Relaxed structures from a DFT study of interstitial H near the interface of amorphous HfO2 on amorphous Al2O3

They can include metastable forms and reference structures, such as a clean host or a free molecule. Learned potentials proposed many of the starting structures, and made any amorphous part.

A periodic cell (Al52HHf40O158, net moment 1 μB), relaxed in r2SCAN:
251
Lattice="11 0 0 0 11 0 0 0 23.3476" pbc="T T T"
Al 7.761 5.74 0.011
Al 3.31 7.166 0.059
O 0.748 4.525 0.16
Hf 0.032 6.556 0.286
Hf 1.186 9.512 0.332
Hf 4.699 2.282 0.439
O 2.41 0.174 0.522
O 9.669 3.081 0.515
O 3.75 5.46 0.563
O 7.062 7.26 0.635
Hf 8.168 1.833 0.815
Hf 4.484 10 1.012
Hf 8.015 8.951 1.101
O 1.692 7.623 1.238
O 9.969 8.191 1.168
O 4.396 7.825 1.384
O 8.579 10.965 1.455
O 7.465 4.995 1.621
O 0.983 1.95 1.672
O 6.281 9.835 1.833
Hf 5.362 5.822 1.879
O 4.393 1.106 1.999
O 5.056 3.737 1.953
O 10.176 5.624 2.036
Hf 0.05 3.765 2.153
O 0.783 9.934 2.314
O 7.029 1.745 2.583
Hf 2.314 0.719 2.747
O 3.347 9.901 2.673
O 1.638 4.436 3.033
Hf 2.851 7.968 3.147
Hf 10.582 8.458 3.134
O 8.412 9.054 3.197
Hf 8.437 5.277 3.375
O 3.874 6.259 3.365
Hf 7.327 10.891 3.416
O 9.525 3.458 3.518
O 6.577 6.454 3.533
Hf 5.294 2.577 3.64
O 1.062 7.294 3.831
O 3.473 1.794 4.116
O 9.416 6.999 4.178
O 7.077 3.936 4.339
O 8.977 0.555 4.427
O 1.246 0.808 4.43
O 4.542 4.189 4.578
Hf 2.66 5.001 4.599
O 6.292 9.695 4.709
Hf 7.505 7.954 4.824
Hf 8.392 2.475 5.031
O 3.241 8.457 5.028
O 10.666 9.165 5.022
O 6.467 1.479 5.078
Hf 10.729 0.111 5.487
O 1.859 3.408 5.518
Hf 5.794 5.517 5.563
O 7.819 5.985 5.673
Hf 10.768 7.104 5.925
O 5.757 7.504 5.896
O 10.164 5.034 6.015
O 4.194 0.194 6.09
Hf 2.638 1.55 6.078
O 1.495 5.989 6.053
Hf 4.679 9.23 6.073
O 10.291 2.051 6.184
O 8.413 8.634 6.4
O 3.927 5.573 6.663
O 4.306 2.739 6.817
O 1.42 10.983 6.8
O 8.134 3.154 6.876
Hf 0.677 4.052 7.023
Hf 5.645 1.21 7.218
O 1.017 8.185 7.268
O 7.702 0.793 7.43
Hf 8.505 5.076 7.408
O 9.905 10.593 7.403
O 6.372 4.972 7.454
Hf 2.604 6.916 7.732
O 1.681 2.402 7.824
O 9.815 6.821 7.752
O 5.883 10.116 7.781
O 3.751 8.641 7.91
Hf 7.949 9.809 7.882
Hf 9.383 1.739 8.076
Hf 4.702 4.17 8.248
Hf 0.648 9.917 8.311
O 10.108 3.782 8.39
O 1.68 5.166 8.39
O 3.85 0.802 8.677
O 5.891 2.53 8.81
O 0.027 0.87 9.323
O 4.11 5.996 9.269
O 8.394 5.467 9.46
Hf 4.301 9.966 9.451
Hf 2.121 1.645 9.661
O 3.4 3.449 9.738
Hf 9.495 7.22 9.669
O 8.625 10.352 9.744
O 10.924 8.682 9.836
O 2.098 10.309 9.75
O 8.785 2.213 9.924
O 1.981 7.202 9.864
O 5.923 8.583 10.072
Hf 2.263 5.186 10.328
O 5.736 0.151 10.504
O 0.924 3.651 10.525
Hf 9.567 4.007 10.498
Hf 5.279 2.224 10.736
O 5.591 4.249 10.84
Hf 4.772 7.079 10.851
O 10.512 5.968 10.968
O 3.634 8.784 11.119
Hf 7.19 9.93 11.1
Hf 10.039 0.73 11.187
O 3.522 1.445 11.263
Hf 1.499 8.793 11.254
O 8.688 8.169 11.548
O 1.115 1.309 11.658
H 9.441 8.76 11.841
O 8.124 0.507 11.925
O 10.094 2.647 12.012
O 3.324 6.017 11.96
O 6.398 6.591 12.005
O 8.314 4.462 12.066
Al 6.596 4.78 12.111
O 10.804 9.963 12.103
Al 0.803 3.077 12.209
O 6.25 2.263 12.609
Al 10.771 6.226 12.713
Al 2.614 1.142 12.754
O 1.146 7.388 12.769
Al 7.605 7.46 13.025
O 6.941 9.189 13.027
O 0.616 4.713 13.054
O 2.046 10.379 13.199
O 2.198 2.878 13.329
Al 8.088 1.48 13.384
O 9.123 6.402 13.534
Al 2.801 6.625 13.598
O 4.139 0.647 13.672
O 9.778 0.744 13.74
Al 0.262 10.646 13.832
O 6.64 4.673 13.893
Al 8.418 4.621 14.001
O 3.558 8.219 13.984
Al 5.502 1.643 14.09
O 8.662 2.888 14.323
Al 3.517 10.016 14.27
O 4.411 5.917 14.448
O 6.922 0.622 14.506
Al 1.523 4.073 14.642
O 6.795 7.342 14.742
Al 6.824 9.853 14.676
O 0.871 1.189 14.862
Al 10.238 2.121 14.932
O 1.972 5.83 15.027
Al 4.933 7.587 15.009
Al 5.407 4.66 15.125
O 10.802 9.645 15.221
O 10.845 3.83 15.348
O 5.181 9.533 15.287
O 5.185 2.864 15.364
O 8.202 9.261 15.63
O 8.451 5.238 15.807
O 3.017 10.765 15.802
Al 8.199 7.383 15.929
Al 2.179 1.329 16.038
O 2.393 3.185 15.968
O 9.968 7.121 16.233
O 9.672 1.247 16.36
Al 10.251 5.207 16.441
Al 9.347 10.45 16.36
Al 0.064 8.478 16.517
O 4.32 7.376 16.666
Al 2.281 6.27 16.777
O 5.865 4.932 16.874
Al 4.334 10.314 17
Al 5.501 2.416 17.119
O 1.636 7.936 17.148
O 5.277 0.749 17.301
O 7.245 2.871 17.341
Al 7.642 4.679 17.324
O 0.732 5.534 17.346
O 7.354 7.213 17.505
O 8.017 0.005 17.619
Al 8.511 1.681 17.577
O 10.36 9.721 17.646
O 2.477 1.554 17.746
Al 2.544 3.394 17.76
Al 5.604 7.647 17.823
O 9.604 4.398 17.947
O 3.2 5.186 17.857
O 5.526 9.366 18.036
O 2.966 10.078 18.226
O 4.413 3.182 18.396
Al 4.904 4.996 18.441
Al 2.118 8.663 18.698
Al 6.879 10.271 18.706
O 1.183 3.564 18.944
Al 0.171 5.063 19.028
O 9.13 2.079 19.147
O 7.622 5.148 19.063
O 5.305 6.598 19.178
Al 2.685 0.521 19.258
Al 8.01 6.995 19.279
Al 10.696 10.392 19.255
O 9.729 6.906 19.529
O 7.66 8.886 19.518
O 0.856 0.652 19.567
Al 8.824 3.868 19.596
O 0.682 8.999 19.692
O 1.12 6.268 19.983
O 3.057 7.931 19.966
O 6.699 0.454 20.096
Al 1.004 2.329 20.199
O 2.757 2.014 20.285
O 5.358 4.45 20.27
Al 3.981 3.233 20.394
O 9.447 10.796 20.405
Al 8.265 1.301 20.54
Al 0.007 7.572 20.484
O 10.276 4.251 20.553
O 3.765 10.662 20.567
Al 2.689 6.329 20.813
O 7.846 3.071 20.877
Al 5.717 6.105 20.992
O 7.257 6.994 21.001
O 2.987 4.552 21.145
Al 7.245 8.731 21.219
Al 3.975 8.904 21.163
Al 5.282 0.319 21.265
O 5.067 2.259 21.434
O 5.661 9.388 21.531
Al 6.387 3.506 21.657
O 4.323 6.98 21.742
O 0.484 2.435 21.912
O 0.074 8.111 22.2
Al 9.526 10.636 22.155
O 8.464 1.024 22.313
Al 10.372 3.888 22.359
O 6.386 5.113 22.423
O 1.939 6.374 22.465
O 8.373 9.313 22.453
O 9.428 5.555 22.744
O 3.116 8.966 22.812
Al 2.508 4.578 22.924
O 0.073 10.968 22.885
O 5.169 0.384 23.045
O 2.83 2.812 23.243
Al 1.348 1.569 23.279
O 6.626 2.735 23.306

A periodic cell (Al52HHf40O158, charge +1), relaxed in r2SCAN:
251
Lattice="11 0 0 0 11 0 0 0 23.3476" pbc="T T T"
Al 3.316 7.154 0.042
O 0.758 4.512 0.156
Hf 0.047 6.546 0.265
Hf 1.199 9.497 0.324
Hf 4.703 2.272 0.438
O 2.426 0.163 0.53
O 9.678 3.074 0.514
O 3.757 5.447 0.553
O 7.09 7.254 0.625
Hf 8.178 1.833 0.811
Hf 4.501 9.985 0.999
Hf 8.04 8.938 1.082
O 1.716 7.607 1.215
O 10.006 8.197 1.159
O 4.41 7.818 1.361
O 8.586 10.971 1.479
O 7.476 4.982 1.599
O 0.99 1.936 1.671
O 6.303 9.819 1.815
Hf 5.364 5.809 1.855
O 4.416 1.109 2.008
O 5.065 3.734 1.96
O 10.183 5.616 2.022
Hf 0.065 3.756 2.144
O 0.83 9.903 2.324
O 7.065 1.761 2.628
Hf 2.33 0.709 2.739
O 3.392 9.903 2.678
O 1.65 4.424 3.027
Hf 2.859 7.972 3.114
Hf 10.609 8.423 3.132
O 8.433 9.043 3.177
Hf 8.451 5.27 3.337
O 3.887 6.264 3.345
Hf 7.363 10.884 3.377
O 9.541 3.468 3.532
O 6.59 6.445 3.509
Hf 5.293 2.596 3.653
O 1.088 7.253 3.791
O 3.465 1.816 4.111
O 9.419 6.986 4.171
O 7.082 3.958 4.344
O 1.238 0.825 4.421
O 8.953 0.546 4.491
O 4.532 4.209 4.595
Hf 2.644 5.052 4.579
Hf 7.474 7.931 4.746
O 6.31 9.716 4.694
Hf 8.386 2.498 5.035
O 3.216 8.448 5.013
O 10.717 9.17 5.012
O 6.453 1.535 5.161
Hf 10.747 0.116 5.491
O 1.86 3.456 5.528
Hf 5.79 5.523 5.592
O 7.805 6.017 5.707
O 5.741 7.524 5.864
Hf 10.722 7.154 5.977
Hf 4.657 9.26 6.02
O 4.165 0.224 6.078
Hf 2.62 1.587 6.057
O 10.154 5.103 6.092
O 1.482 6.032 6.052
O 10.302 2.068 6.186
O 8.476 8.638 6.271
O 3.923 5.591 6.699
O 1.413 0.011 6.81
O 4.28 2.762 6.853
O 8.16 3.188 6.886
Hf 0.686 4.107 7.026
Hf 5.626 1.243 7.21
O 1 8.204 7.297
Hf 8.493 5.124 7.449
O 6.372 4.998 7.491
O 9.895 10.624 7.454
O 7.707 0.85 7.585
Hf 7.919 9.85 7.647
Hf 2.612 6.943 7.717
O 5.879 10.118 7.688
O 1.646 2.423 7.832
O 9.725 6.942 7.805
O 3.741 8.68 7.875
Hf 9.431 1.807 8.077
Hf 4.706 4.177 8.296
Hf 0.682 9.941 8.342
O 10.099 3.828 8.411
O 1.591 5.271 8.41
O 3.895 0.813 8.678
O 5.908 2.548 8.817
O 4.119 5.989 9.306
O 0.037 0.835 9.366
O 8.325 9.124 9.429
Hf 4.305 9.945 9.429
O 8.415 5.539 9.514
Hf 2.213 1.68 9.633
O 3.304 3.516 9.694
O 2.149 10.336 9.748
Hf 9.496 7.326 9.754
O 2.084 7.279 9.893
O 10.978 8.72 9.884
O 8.899 2.194 9.993
O 5.826 8.516 10.033
Hf 2.232 5.239 10.326
O 5.87 0.073 10.409
O 0.873 3.733 10.535
Hf 9.629 4.061 10.511
Hf 5.467 2.124 10.761
O 5.593 4.144 10.906
Hf 4.697 7.095 10.898
O 10.555 6.045 10.974
Hf 7.178 9.731 11.075
O 3.661 8.866 11.188
Hf 10.215 0.856 11.282
O 3.667 1.49 11.253
Hf 1.55 8.845 11.311
O 1.262 1.399 11.625
O 8.283 0.286 11.748
O 8.794 8.171 11.744
O 8.338 4.446 12.045
O 3.292 6.011 11.993
O 6.421 6.599 11.966
H 9.511 8.809 12.026
O 10.194 2.719 12.095
Al 6.631 4.812 12.077
O 10.915 10.018 12.11
Al 0.905 3.156 12.225
O 6.449 2.085 12.597
Al 2.733 1.185 12.746
Al 10.793 6.255 12.74
O 1.15 7.436 12.809
O 6.846 9.121 12.989
O 0.712 4.776 13.056
Al 7.617 7.403 13.071
O 2.115 10.428 13.195
Al 8.114 1.368 13.28
O 2.267 2.897 13.359
O 9.837 0.742 13.645
O 9.137 6.331 13.559
Al 2.786 6.622 13.627
O 4.236 0.634 13.655
O 6.65 4.646 13.852
Al 0.336 10.652 13.86
Al 8.432 4.553 13.996
O 3.561 8.21 13.996
Al 5.617 1.582 14.114
O 8.641 2.81 14.275
Al 3.567 10.017 14.266
O 4.426 5.902 14.447
O 7.015 0.515 14.477
Al 1.552 4.084 14.67
Al 6.833 9.765 14.668
O 6.802 7.323 14.751
O 0.874 1.191 14.872
Al 10.23 2.111 14.893
Al 4.923 7.563 15.026
Al 5.428 4.637 15.105
O 1.991 5.832 15.062
O 10.825 9.628 15.207
O 5.242 2.835 15.332
O 10.839 3.826 15.301
O 5.192 9.505 15.295
O 8.233 9.206 15.602
O 8.449 5.203 15.802
O 3.045 10.781 15.783
Al 8.217 7.336 15.939
Al 2.189 1.329 16.044
O 2.406 3.185 15.987
O 9.985 7.091 16.227
O 9.653 1.215 16.309
Al 10.259 5.184 16.435
Al 9.343 10.42 16.353
Al 0.076 8.457 16.509
O 4.327 7.352 16.682
Al 2.293 6.257 16.809
O 5.869 4.896 16.865
Al 4.345 10.313 17
Al 5.514 2.415 17.11
O 1.642 7.921 17.153
O 5.295 0.745 17.261
O 7.259 2.847 17.334
Al 7.651 4.647 17.323
O 0.741 5.503 17.344
O 7.361 7.193 17.505
Al 8.518 1.652 17.558
O 10.368 9.702 17.633
O 8.027 10.971 17.608
O 2.488 1.542 17.751
Al 2.555 3.383 17.779
Al 5.614 7.64 17.833
O 9.608 4.373 17.936
O 3.209 5.176 17.893
O 5.536 9.361 18.037
O 2.973 10.07 18.213
O 4.427 3.165 18.394
Al 4.921 4.981 18.445
Al 2.129 8.656 18.694
Al 6.899 10.247 18.712
O 1.186 3.547 18.949
Al 0.174 5.046 19.028
O 9.131 2.054 19.132
O 7.628 5.123 19.06
O 5.329 6.584 19.183
Al 10.705 10.377 19.244
Al 2.695 0.507 19.259
Al 8.017 6.967 19.282
O 9.738 6.88 19.518
O 7.668 8.857 19.521
O 0.865 0.635 19.565
Al 8.832 3.841 19.588
O 0.689 8.986 19.684
O 1.129 6.254 19.973
O 3.071 7.917 19.955
O 6.712 0.435 20.093
Al 1.012 2.312 20.2
O 2.766 1.998 20.288
O 5.37 4.434 20.269
Al 3.993 3.216 20.392
O 9.455 10.782 20.395
Al 8.274 1.285 20.536
O 10.28 4.232 20.546
Al 0.015 7.556 20.47
O 3.781 10.646 20.556
Al 2.699 6.312 20.797
O 7.857 3.052 20.877
Al 5.725 6.09 20.993
O 7.274 6.971 21.014
O 2.999 4.536 21.138
Al 7.255 8.711 21.224
Al 3.987 8.889 21.154
Al 5.293 0.306 21.261
O 5.08 2.243 21.431
O 5.673 9.373 21.54
Al 6.396 3.49 21.654
O 4.331 6.968 21.736
O 0.49 2.42 21.911
Al 9.547 10.627 22.141
O 0.083 8.098 22.187
O 8.482 1.011 22.316
Al 10.381 3.874 22.351
O 6.386 5.096 22.426
O 1.946 6.356 22.449
O 8.393 9.307 22.445
O 9.443 5.543 22.731
O 3.122 8.959 22.799
Al 2.515 4.564 22.912
O 0.087 10.959 22.886
O 5.175 0.378 23.043
O 2.836 2.799 23.241
Al 1.356 1.555 23.277
O 6.631 2.723 23.311
Al 7.773 5.732 23.335

A periodic cell (Al52HHf40O158, charge +1), relaxed in r2SCAN:
251
Lattice="11 0 0 0 11 0 0 0 23.3476" pbc="T T T"
Al 3.317 7.162 0.022
O 0.764 4.515 0.152
Hf 0.06 6.553 0.235
Hf 1.201 9.5 0.338
Hf 4.702 2.293 0.44
O 2.43 0.167 0.543
O 9.681 3.082 0.516
O 3.761 5.454 0.537
O 7.119 7.261 0.626
Hf 8.181 1.845 0.81
Hf 4.52 9.99 0.973
O 10.062 8.228 1.143
Hf 8.078 8.941 1.085
O 1.747 7.607 1.179
O 4.428 7.827 1.332
O 8.597 10.98 1.476
O 7.495 4.976 1.577
O 0.992 1.933 1.681
Hf 5.373 5.817 1.833
O 6.321 9.82 1.798
O 4.42 1.151 2.017
O 5.077 3.758 1.953
O 10.209 5.653 2.021
Hf 0.082 3.768 2.144
O 0.889 9.85 2.358
O 7.084 1.771 2.637
O 3.45 9.931 2.665
Hf 2.349 0.713 2.75
O 1.663 4.393 3.038
Hf 2.908 7.989 3.065
Hf 10.684 8.294 3.128
O 8.451 9.021 3.162
Hf 8.441 5.258 3.317
O 3.926 6.278 3.328
Hf 7.385 10.882 3.352
O 9.548 3.478 3.53
O 6.604 6.449 3.49
Hf 5.28 2.625 3.652
O 1.199 7.145 3.704
O 3.465 1.828 4.13
O 9.427 6.95 4.183
O 7.087 3.972 4.339
O 1.255 0.839 4.444
O 8.957 0.538 4.484
O 4.502 4.218 4.602
Hf 2.601 5.159 4.585
Hf 7.46 7.928 4.716
O 6.349 9.746 4.719
Hf 8.378 2.497 5.027
O 3.198 8.495 4.97
O 10.789 9.127 4.964
O 6.43 1.566 5.155
Hf 10.754 0.078 5.459
O 1.892 3.515 5.567
Hf 5.721 5.545 5.605
O 7.753 6.053 5.75
O 5.751 7.574 5.851
O 1.34 6.057 6.048
Hf 4.632 9.271 6.002
O 4.155 0.251 6.063
Hf 2.606 1.621 6.072
Hf 10.534 7.186 6.072
O 10.28 2.057 6.162
O 10.07 5.099 6.152
O 8.574 8.627 6.192
O 3.827 5.82 6.49
O 1.403 0.006 6.835
O 8.123 3.178 6.89
O 4.309 2.803 6.972
Hf 0.654 4.136 7.022
Hf 5.631 1.235 7.155
O 0.912 8.198 7.325
O 9.89 10.609 7.4
O 7.715 0.821 7.46
O 6.285 4.987 7.494
Hf 8.42 5.113 7.462
Hf 7.897 9.84 7.545
Hf 2.564 6.94 7.632
O 5.864 10.112 7.672
O 1.587 2.418 7.838
O 9.559 6.974 7.843
O 3.695 8.683 7.835
Hf 9.423 1.775 8.038
Hf 0.635 9.924 8.342
O 10.087 3.77 8.42
O 1.514 5.338 8.412
O 3.856 0.767 8.638
Hf 4.858 4.039 8.555
O 5.969 2.372 8.894
O 4.143 5.905 9.292
O 10.963 0.802 9.366
O 8.36 9.274 9.363
Hf 4.28 9.918 9.399
O 8.41 5.498 9.521
Hf 2.23 1.604 9.576
O 3.172 3.482 9.671
O 2.103 10.326 9.741
Hf 9.341 7.451 9.804
O 8.779 2.171 9.949
O 10.974 8.629 9.932
O 2.224 7.292 9.97
O 5.782 8.463 10.004
Hf 2.273 5.214 10.284
O 5.838 10.971 10.392
Hf 9.525 3.967 10.455
O 0.678 4.055 10.647
O 5.619 4.011 10.781
Hf 5.591 1.928 10.857
Hf 4.532 7.154 10.868
Hf 7.204 9.648 11.086
O 3.713 1.498 11.233
O 3.637 8.972 11.232
Hf 10.193 0.823 11.287
O 10.149 6.152 11.307
Hf 1.535 8.888 11.358
O 1.267 1.543 11.538
O 8.26 7.889 11.477
H 9.229 5.924 11.643
O 8.245 0.283 11.768
O 10.111 2.702 12.05
O 3.209 5.939 12.028
O 8.244 4.552 12.052
Al 6.482 4.775 12.072
O 6.09 6.516 12.058
O 10.988 10.122 12.093
Al 0.799 3.257 12.239
Al 2.721 1.27 12.714
O 6.477 2.105 12.679
O 1.129 7.466 12.856
Al 10.751 6.36 13.015
Al 7.405 7.388 13.005
O 6.778 9.145 13.015
O 0.512 4.791 13.216
O 2.123 10.501 13.188
Al 8.13 1.356 13.321
O 2.192 2.971 13.343
O 4.227 0.703 13.657
O 9.839 0.756 13.666
O 9.006 6.439 13.66
Al 2.783 6.611 13.655
O 6.559 4.601 13.861
Al 0.343 10.686 13.881
Al 8.34 4.568 14.01
O 3.537 8.227 13.995
Al 5.623 1.587 14.188
O 8.652 2.838 14.273
Al 3.567 10.058 14.254
O 7.022 0.515 14.526
O 4.361 5.898 14.501
Al 1.5 4.095 14.718
Al 6.817 9.757 14.69
O 6.713 7.322 14.755
O 0.869 1.214 14.893
Al 10.222 2.12 14.938
Al 4.88 7.575 15.042
Al 5.369 4.637 15.149
O 1.936 5.854 15.082
O 10.827 9.628 15.199
O 5.163 9.534 15.305
O 5.221 2.833 15.391
O 10.838 3.78 15.429
O 8.222 9.181 15.598
O 8.418 5.193 15.807
O 3.045 10.807 15.779
Al 8.214 7.29 15.857
O 2.424 3.206 15.992
Al 2.196 1.351 16.051
O 9.996 7.07 16.191
O 9.623 1.201 16.318
Al 9.31 10.406 16.359
Al 10.246 5.176 16.47
Al 0.062 8.455 16.504
O 4.302 7.37 16.701
Al 2.274 6.269 16.829
O 5.845 4.91 16.89
Al 4.34 10.312 16.998
Al 5.501 2.413 17.16
O 1.628 7.932 17.154
O 5.288 0.743 17.302
Al 7.626 4.673 17.347
O 7.245 2.86 17.362
O 0.729 5.513 17.373
O 7.377 7.168 17.474
Al 8.498 1.651 17.57
O 10.345 9.693 17.63
O 8.006 10.969 17.611
O 2.485 1.559 17.756
Al 2.542 3.398 17.791
Al 5.63 7.634 17.817
O 3.197 5.19 17.911
O 9.582 4.391 17.959
O 5.534 9.353 18.027
O 2.967 10.081 18.206
O 4.41 3.176 18.421
Al 4.907 4.995 18.469
Al 2.128 8.666 18.689
Al 6.879 10.248 18.715
O 1.172 3.55 18.959
Al 0.161 5.052 19.049
O 9.128 2.056 19.136
O 7.612 5.132 19.087
O 5.341 6.6 19.185
Al 10.698 10.381 19.234
Al 2.693 0.514 19.257
Al 8.015 6.975 19.276
O 9.737 6.883 19.511
O 7.652 8.854 19.516
O 0.86 0.638 19.556
Al 8.82 3.845 19.597
O 0.687 8.995 19.673
O 3.07 7.923 19.946
O 1.124 6.261 19.975
O 6.711 0.436 20.098
Al 1.006 2.309 20.205
O 2.759 1.996 20.297
O 5.359 4.449 20.278
Al 3.984 3.218 20.394
O 9.454 10.783 20.392
Al 8.273 1.286 20.54
Al 0.014 7.567 20.458
O 3.79 10.65 20.545
O 10.27 4.233 20.554
Al 2.698 6.316 20.785
O 7.846 3.05 20.876
Al 5.733 6.102 20.993
O 7.285 6.979 21.026
O 2.99 4.539 21.129
Al 3.99 8.896 21.145
Al 7.258 8.72 21.228
Al 5.292 0.318 21.261
O 5.078 2.252 21.426
O 5.674 9.381 21.553
Al 6.39 3.5 21.654
O 4.332 6.976 21.725
O 0.487 2.419 21.915
Al 9.557 10.634 22.139
O 0.085 8.104 22.169
O 8.491 1.018 22.316
Al 10.384 3.873 22.354
O 6.385 5.106 22.429
O 1.948 6.356 22.434
O 8.405 9.314 22.441
O 9.453 5.548 22.724
O 3.123 8.972 22.785
Al 2.516 4.568 22.904
O 0.092 10.965 22.895
O 5.179 0.402 23.041
O 2.833 2.805 23.239
Al 1.355 1.555 23.285
O 6.633 2.73 23.308
Al 7.784 5.744 23.318
